Calculated properties

1. ZrVN2 (P4/mmm): PET-OMat-S (machine-learned potential) cell volume per atom 11 A^3/atom
2. Hf1 Pd6 Sc1 (P4/mmm): r²SCAN cell volume per atom 16 A^3/atom
3. Sc4 Y1 (I4/m): r²SCAN cell volume per atom 27 A^3/atom
4. Al2 Ga1 In1 P3 Sb1 (Amm2): GFN1-xTB (tight binding) cell volume per atom 23 A^3/atom
5. Pb3 S4 Se1 Sn2 (I4mm): r²SCAN cell volume per atom 27 A^3/atom
6. Cd3 Hg1 O6 Zn2 (C2/m): r²SCAN cell volume per atom 12 A^3/atom
7. Ru3 Ti2 Y1 (P4/mmm): r²SCAN cell volume per atom 16 A^3/atom
8. Ge1 Pt2 Sn1 (Pmmn): PBEsol cell volume per atom 18 A^3/atom
9. Ge6 S2 Se3 Sn1 Te2 (Imm2): PBEsol cell volume per atom 23 A^3/atom
10. K2Pb2AsSb (P3m1): r²SCAN cell volume per atom 36 A^3/atom
11. Hg4 S1 Se3 (Cm): Stillinger-Weber (force field) cell volume per atom 27 A^3/atom
12. Ru6 Ta2 Ti3 W1 (Immm): HISS cell volume per atom 15 A^3/atom